DFT results

[PBEsol] AuCd5 [P-62m]: volume = 19.5 Å3/atom